DFT results

With DFT-PBEsol, we obtain for the (100) surface of InGa2Sn (space group P4/nmm) (7.4 Å film) (remark: doubtful) an electronic density of states near the Fermi level (within about 0.2 eV) of 0.343 states/eV per atom.
Calculations on the (001) surface of Au2Ag8In (space group C2/m) (18.7 Å film) with AM05 yield an electronic density of states near the Fermi level (within about 0.2 eV) of 0.268 states/eV per atom.
Calculations on the neutral V<sub>Sr</sub> defect (14-fold site) in Sr<sub>5</sub>InGe<sub>2</sub> (space group Fmmm) (32-atom host supercell) with DFT-r2SCAN yield an electronic density of states near the Fermi level (within about 0.4 eV) of 0.797 states/eV per atom.
Calculations on the neutral V<sub>Si</sub> defect (site 2 of 3) in NbTi<sub>3</sub>Si<sub>3</sub>Ge (space group Pm) (32-atom supercell, elemental reference states) with DFT-HSE06 (remark: doubtful: it includes the strain energy of another functional's geometry) yield a formation enthalpy of 2.3 eV.
Calculations on the neutral V<sub>Ni</sub> defect in MgYNiCu (space group F-43m) (32-atom host supercell) with DFT-r2SCAN yield a mean radial shift ⟨Δr⟩ of the defect's first neighbours (negative if inward) of 0.025 Å and a largest displacement of a host atom of 0.088 Å.
With DFT-PBEsol, we obtain for the neutral V<sub>Si</sub> defect in YbNi<sub>2</sub>Si<sub>2</sub> (space group I4/mmm) (25-atom host supercell) (remark: doubtful: the average over energy may be far from the value at the Fermi level itself, and can even change the other way) an electronic density of states near the Fermi level (within about 0.4 eV) of 2.643 states/eV per atom.
With DFT-PBEsol, we obtain for a film with its surfaces parallel to the (110) planes of CoPtCuAl<sub>5</sub> (~8 Å thick) a net spin moment of 0.0 Bohr magnetons per atom.
With DFT-PBEsol, we obtain for NbMoB (space group P21/m) an electronic density of states near the Fermi level (within about 0.4 eV) of 0.388 states/eV per atom.
Calculations on Sn2PbTeO4Br2 (space group Amm2) with DFT-PBEsol yield a heat of formation of -1.2 eV atom⁻¹.
With DFT-HSE06, we obtain for SrCuZn<sub>3</sub> (100) (space group Cmcm) (9.0 Å thick layer) (remark: doubtful: it includes the strain energy of another functional's geometry) a surface energy per unit area of 0.8 J m-2.
With MACE-MPA-0 (machine-learned potential), we obtain for Sc<sub>6</sub>In<sub>2</sub>O (space group Fm-3m) a heat of formation of -1.0 eV atom⁻¹.
Calculations on CaNi<sub>2</sub>P<sub>4</sub> (space group Fddd) with SevenNet-l3i5 (machine-learned potential) (remark: without LO-TO splitting) yield an ω<sub>max</sub>(Γ) of 450 cm⁻¹.
With DFT-r2SCAN, we obtain for CaCu<sub>2</sub>Al<sub>2</sub> (100) (space group I4/mmm) (6.2 Å thick layer) a surface energy per unit area of 1.2 J m-2.
With DFT-HSE06, we obtain for the Co<sub>Rh</sub> defect in SrRhNiGa<sub>2</sub> (space group I-4m2) (1 out of 5) an electronic density of states near the Fermi level (within about 0.4 eV) of 0.346 states/eV per atom.
Calculations on W2Co (space group I4/mcm) with AM05 (remark: doubtful: it includes the strain energy of another functional's geometry) yield a heat of formation of 0.0 eV atom⁻¹.
Calculations on the Ru<sub>Ti</sub> defect in γ-TiAl (6.25% Ru-doped) with DFT-r2SCAN yield an electronic density of states near the Fermi level (within about 0.4 eV) of 0.783 states/eV per atom.
Calculations on Zr6N2O (space group Pnnm) with DFT-PBEsol yield a bulk modulus of 166 GPa.
Calculations on a neutral Y-on-Te antisite (next to 4 Sr and 2 Y) in Sr4YTe5 (space group I4/m) (30-atom cell) with MS-B86bl yield an electronic density of states near the Fermi level (within about 0.4 eV) of 0.588 states/eV per atom.
Calculations on the neutral V<sub>Mg</sub> defect in isokite (CaMgPO<sub>4</sub>F) (48-atom supercell, elemental reference states) with DFT-r2SCAN yield a formation enthalpy of 10.8 eV.
Calculations on the (11-20) surface of Ti2PdN (space group R-3m) (5.9 Å film) with DFT-r2SCAN yield an electronic density of states near the Fermi level (within about 0.2 eV) of 0.762 states/eV per atom.
With v2-sregTM, we obtain for Nb<sub>2</sub>Ti<sub>3</sub>C<sub>5</sub> (100) (space group C2/m) (13.3 Å thick layer) a calculated E<sub>gap</sub> of 0.0 eV.
Calculations on Ra2TeF2 (space group I4/mmm) with PET-MAD-S 1.6 (machine-learned potential) yield an elastic stiffness coefficient c<sub>44</sub> of 10.02 GPa, a Poisson's ratio (Voigt–Reuss–Hill average) of 0.303, a polycrystalline longitudinal elastic wave velocity v<sub>l</sub> of 2.482 km/s, an isotropic aggregate V<sub>S</sub> of 1.320 km/s and a Debye characteristic temperature from elastic data of 139.7 K.
With SCAN, we obtain for the S<sub>Br</sub> defect in Li<sub>2</sub>ClBr (space group P-4m2) (1 out of 8) a total spin moment per cell of 1 μ_B and a highest spin moment of any atom of 0.495 μ_B.
Calculations on Ba<sub>2</sub>SnTe<sub>3</sub> (11-20) (space group P-3m1) (4.8 Å thick layer) with DFT-HSE06 yield a calculated lowest direct band-gap energy E<sub>dir</sub> of 2.322 eV.